{"formula": "tetragonal PaTc2Si2", "sg": "I4/mmm, no. 139", "xc": "r2SCAN", "remark": "the magnetic order is undecided", "highest magnetic moment on any atom [μB]": 0.25, "magnetization [T]": 0.06, "magnitude of the spin polarisation of the Fermi-level density of states [%]": 12, "E(lowest non-FM order) − E(FM) [meV per magnetic atom]": 1.2}
{"formula": "rhombohedral WN2H", "sg": "R3m, no. 160", "xc": "r2SCAN", "theoretical density [g/cm^3]": 9.03, "cohesive energy [eV per atom]": 5.31, "density of states at the Fermi energy [per eV per atom]": 0.416}
{"formula": "MgSc2Te4", "sg": "Fd-3m", "xc": "r2SCAN", "theoretical density [g/cm^3]": 4.67, "signed distance to the hull of all other phases (positive above) [meV per atom]": 4, "cohesive energy [eV per atom]": 4.02}
{"formula": "hexagonal YPd3Be2", "sg": "P6/mmm, no. 191", "xc": "r2SCAN", "calculated band gap [eV]": 0.00}
{"formula": "tetragonal LaGaO3", "sg": "I4/mcm, no. 140", "xc": "r2SCAN", "ε_inf": 4.68, "lowest zone-centre optical mode frequency [1/cm]": -93, "frequency of the highest optical mode at the Γ point (LO–TO splitting included) [1/cm]": 731}
{"formula": "triclinic AlSi2O4(PO4)", "sg": "P1, no. 1", "xc": "r2SCAN", "ε_inf": 2.23, "lowest zone-centre optical mode frequency [1/cm]": 59, "frequency of the highest optical mode at the Γ point (LO–TO splitting included) [1/cm]": 1283}
{"formula": "L12 LiAl3", "xc": "r2SCAN", "mean atomic volume [Å³ per atom]": 16.0}
{"formula": "orthorhombic BiSF", "sg": "Pnma, no. 62", "xc": "r²SCAN+rVV10", "theoretical density [g/cm^3]": 7.60, "signed distance to the hull of all other phases (positive above) [meV per atom]": 71, "cohesive energy [eV per atom]": 3.54}
{"formula": "ZrNbAlC", "sg": "P-6m2", "xc": "r2SCAN", "mean atomic volume [Å³ per atom]": 15.8}
{"formula": "TmMgZn2", "sg": "Fm-3m", "xc": "r2SCAN", "mean atomic volume [Å³ per atom]": 18.8}
{"formula": "tetragonal SrPmAlO4", "sg": "I4mm, no. 107", "xc": "PBEsol, at 300 K with vibrations", "atomic volume at room temperature with phonon contributions (PBEsol) [Å³ per atom]": 12.26}
{"formula": "cubic SmBiV2O8", "sg": "I4132, no. 214", "xc": "HSE06", "remark": "4f levels left out", "calculated smallest direct gap [eV]": 4.12}
{"formula": "orthorhombic NaLi2Ni2N2", "sg": "Cmmm, no. 65", "xc": "r²SCAN+rVV10, for the best-conducting or the mean polarisation", "energy of the lowest-lying plasmon mode for the most conducting or the mean polarization [eV]": 4.41}
{"formula": "cubic ZrHg7", "sg": "Fm-3m, no. 225", "xc": "r2SCAN", "formation enthalpy [eV per atom]": 0.00}
{"formula": "hexagonal Ba2Cu2I", "sg": "P-6m2, no. 187", "xc": "r²SCAN+rVV10", "mean atomic volume [Å³ per atom]": 31.9}
{"formula": "cubic LuCr2Ga", "sg": "Fm-3m, no. 225", "xc": "HSE06", "calculated band gap [eV]": 0.91}